{"formula": "Al(N(CH3)2)2* + TiCl4* → Al(N(CH3)2)2Cl* + TiCl3* on the Al-terminated Al3Ti(110) surface", "xc": "harmonic transition-state theory on RPBE//rev-vdW-DF2", "log10 k_fwd (s⁻¹ per site, unit coverages) at 200 °C": 2.9, "log10 k_fwd (s⁻¹ per site, unit coverages) at 300 °C": 4.6, "log10 k_fwd (s⁻¹ per site, unit coverages) at 400 °C": 5.8, "base-10 logarithm of the per-site reverse rate constant in s⁻¹ at 300 °C and unit coverages": 5.4}
{"formula": "Cl atom transfer from adsorbed SiHCl2 to the Si-terminated NiSi2(111) surface, leaving SiHCl*", "xc": "harmonic transition-state theory on RPBE//rev-vdW-DF2", "base-10 logarithm of the forward reaction rate constant in s⁻¹ at 200 °C": 3.4, "base-10 logarithm of the forward reaction rate constant in s⁻¹ at 300 °C": 5.0, "base-10 logarithm of the forward reaction rate constant in s⁻¹ at 400 °C": 6.1, "base-10 logarithm of the per-site reverse rate constant in s⁻¹ at 300 °C and unit coverages": 4.2}
{"formula": "reaction ZrCl4* → ZrCl3* + Cl* on Si-terminated ZrSi2(021) (axes c < a < b)", "xc": "harmonic transition-state theory on optB88-vdW//rev-vdW-DF2", "remark": "the same calculation in rev-vdW-DF2 missed its lab check on barriers; the barrier may be too low, as DFT didn't follow the whole path", "base-10 logarithm of the forward reaction rate constant in s⁻¹ at 200 °C": 11.8, "base-10 logarithm of the forward reaction rate constant in s⁻¹ at 300 °C": 12.1, "base-10 logarithm of the forward reaction rate constant in s⁻¹ at 400 °C": 12.3, "base-10 logarithm of the per-site reverse rate constant in s⁻¹ at 300 °C and unit coverages": 6.1, "log10 of the reaction probability per incident gas molecule at 300 °C": 0.0}
{"formula": "the reaction Ti(NH)F3* → Ti(HF)NF2* on N/Ti-terminated TiN(100)", "xc": "harmonic transition-state theory on rev-vdW-DF2", "remark": "this method missed its lab check on barriers", "base-10 logarithm of the forward reaction rate constant in s⁻¹ at 200 °C": -12.1, "base-10 logarithm of the forward reaction rate constant in s⁻¹ at 300 °C": -7.5, "base-10 logarithm of the forward reaction rate constant in s⁻¹ at 400 °C": -4.3}
{"formula": "the reaction CCHCH2CHC* + O* → CCHCHCHC* + OH* on Ir(111)", "xc": "harmonic transition-state theory on RPBE//rev-vdW-DF2", "remark": "a much lower path may exist", "log10 k_fwd (s⁻¹ per site, unit coverages) at 200 °C": 1.1, "log10 k_fwd (s⁻¹ per site, unit coverages) at 300 °C": 3.2, "log10 k_fwd (s⁻¹ per site, unit coverages) at 400 °C": 4.8, "base-10 logarithm of the per-site reverse rate constant in s⁻¹ at 300 °C and unit coverages": 4.8}
{"formula": "the reaction AlH(CH3)Cl* → Al(CH3)Cl* + H* on Al-terminated θ-CuAl2(001)", "xc": "harmonic transition-state theory on RPBE//rev-vdW-DF2", "base-10 logarithm of the forward reaction rate constant in s⁻¹ at 200 °C": 8.3, "base-10 logarithm of the forward reaction rate constant in s⁻¹ at 300 °C": 9.1, "base-10 logarithm of the forward reaction rate constant in s⁻¹ at 400 °C": 9.7, "base-10 logarithm of the per-site reverse rate constant in s⁻¹ at 300 °C and unit coverages": 10.3, "log10 of the reaction probability per incident gas molecule at 300 °C": 0.0}
{"formula": "dissociation of adsorbed OH into adsorbed H and O on Al-terminated Al3Ta(110)", "xc": "harmonic transition-state theory on rev-vdW-DF2", "remark": "this method missed its lab check on barriers", "base-10 logarithm of the forward reaction rate constant in s⁻¹ at 200 °C": 4.5, "base-10 logarithm of the forward reaction rate constant in s⁻¹ at 300 °C": 6.0, "base-10 logarithm of the forward reaction rate constant in s⁻¹ at 400 °C": 7.0}
{"formula": "the reaction Al(CH3CH(CH2)CH3)3* + ScBr3* → Al(CH3CH(CH2)CH3)3Br* + ScBr2* on Al/Sc-terminated Al3Sc(111)", "xc": "harmonic transition-state theory on rev-vdW-DF2", "remark": "this method missed its lab check on barriers; no saddle was found on the path", "log10 k_fwd (s⁻¹ per site, unit coverages) at 200 °C": 0.9, "log10 k_fwd (s⁻¹ per site, unit coverages) at 300 °C": 3.3, "log10 k_fwd (s⁻¹ per site, unit coverages) at 400 °C": 5.0, "base-10 logarithm of the per-site reverse rate constant in s⁻¹ at 300 °C and unit coverages": 12.1}
{"formula": "SiH3OCH(CH3)2(ads) → CH3CH(CH3)O(ads) + SiH3(ads) on C54-phase TiSi2(111) with Si termination", "xc": "harmonic transition-state theory on RPBE//rev-vdW-DF2", "remark": "a lower path, on which other bonds change too, may exist; the barrier may be too low, as DFT didn't follow the whole path; DFT didn't follow the whole path; the reactant is unbound in this method, so this means little", "base-10 logarithm of the forward reaction rate constant in s⁻¹ at 200 °C": 0.2, "base-10 logarithm of the forward reaction rate constant in s⁻¹ at 300 °C": 2.2, "base-10 logarithm of the forward reaction rate constant in s⁻¹ at 400 °C": 3.5}
{"formula": "*SiBr3N(CH3)2 → *N(CH3)2 + *SiBr3 on the Si-terminated (10-12) facet of TaSi2", "xc": "harmonic transition-state theory on rev-vdW-DF2", "remark": "this method missed its lab check on barriers", "base-10 logarithm of the forward reaction rate constant in s⁻¹ at 200 °C": 2.5, "base-10 logarithm of the forward reaction rate constant in s⁻¹ at 300 °C": 4.4, "base-10 logarithm of the forward reaction rate constant in s⁻¹ at 400 °C": 5.7, "base-10 logarithm of the per-site reverse rate constant in s⁻¹ at 300 °C and unit coverages": -4.9, "log10 of the reaction probability per incident gas molecule at 300 °C": -7.5}
{"formula": "reaction RhCp(CO)2* → Rh(cyclo[CCHCHCHCH])(CO)2* + H* on Si-terminated MnP-type RhSi(011) (axes b < a < c)", "xc": "harmonic transition-state theory on optB88-vdW//rev-vdW-DF2", "remark": "the same calculation in rev-vdW-DF2 missed its lab check on barriers", "base-10 logarithm of the forward reaction rate constant in s⁻¹ at 200 °C": -1.6, "base-10 logarithm of the forward reaction rate constant in s⁻¹ at 300 °C": 0.9, "base-10 logarithm of the forward reaction rate constant in s⁻¹ at 400 °C": 2.7, "base-10 logarithm of the per-site reverse rate constant in s⁻¹ at 300 °C and unit coverages": -2.5, "log10 of the reaction probability per incident gas molecule at 300 °C": -0.4}
{"formula": "the reaction CHCCH* → CHC* + CH* on Mo(321)", "xc": "harmonic transition-state theory on optB88-vdW//rev-vdW-DF2", "remark": "the same calculation in rev-vdW-DF2 missed its lab check on barriers", "base-10 logarithm of the forward reaction rate constant in s⁻¹ at 200 °C": 5.8, "base-10 logarithm of the forward reaction rate constant in s⁻¹ at 300 °C": 7.1, "base-10 logarithm of the forward reaction rate constant in s⁻¹ at 400 °C": 8.1, "base-10 logarithm of the per-site reverse rate constant in s⁻¹ at 300 °C and unit coverages": 2.3}
{"formula": "the reaction Rh(acac)(cod)* → Rh(CH3C(O)CHC(CH2)O)(cod)* + H* on Rh(111) precovered with 3.8 NH per nm²", "case": "1.57 nm² cell, acac: acetylacetonate, cod: 1,5-cyclooctadiene", "xc": "harmonic transition-state theory on optB88-vdW//rev-vdW-DF2", "remark": "the same calculation in rev-vdW-DF2 missed its lab check on clean surfaces' barriers; the barrier may be too high, as the path starts above the reactants' lowest state; may be too fast, as any rise to the separated fragments isn't counted", "base-10 logarithm of the forward reaction rate constant in s⁻¹ at 200 °C": 5.4, "base-10 logarithm of the forward reaction rate constant in s⁻¹ at 300 °C": 6.7, "base-10 logarithm of the forward reaction rate constant in s⁻¹ at 400 °C": 7.7}
{"formula": "O-transfer step from adsorbed CO2 to the Ni(111) surface, CO2* → CO* + O*", "xc": "harmonic transition-state theory on RPBE//rev-vdW-DF2", "base-10 logarithm of the forward reaction rate constant in s⁻¹ at 200 °C": -0.1, "base-10 logarithm of the forward reaction rate constant in s⁻¹ at 300 °C": 1.8, "base-10 logarithm of the forward reaction rate constant in s⁻¹ at 400 °C": 3.2, "base-10 logarithm of the per-site reverse rate constant in s⁻¹ at 300 °C and unit coverages": -0.5, "log10 of the reaction probability per incident gas molecule at 300 °C": -12.8}
{"formula": "reaction RhCp(CO)* → Rh(CO)* + (Cp)* on Al/Rh-terminated RhAl(110)", "xc": "harmonic transition-state theory on rev-vdW-DF2", "remark": "this method missed its lab check on barriers", "base-10 logarithm of the forward reaction rate constant in s⁻¹ at 200 °C": 4.3, "base-10 logarithm of the forward reaction rate constant in s⁻¹ at 300 °C": 5.8, "base-10 logarithm of the forward reaction rate constant in s⁻¹ at 400 °C": 6.9, "base-10 logarithm of the per-site reverse rate constant in s⁻¹ at 300 °C and unit coverages": 10.7}
{"formula": "cyclo[CH(SiI)CHCHCHCH]* → cyclo[CH(Si)CHCHCHCH]* + I* on Si-terminated PtSi(011) (b < a < c)", "xc": "harmonic transition-state theory on rev-vdW-DF2", "remark": "this method missed its lab check on barriers; the saddle has no imaginary mode on a rigid slab", "base-10 logarithm of the forward reaction rate constant in s⁻¹ at 200 °C": 7.9, "base-10 logarithm of the forward reaction rate constant in s⁻¹ at 300 °C": 8.7, "base-10 logarithm of the forward reaction rate constant in s⁻¹ at 400 °C": 9.3, "base-10 logarithm of the per-site reverse rate constant in s⁻¹ at 300 °C and unit coverages": 6.7}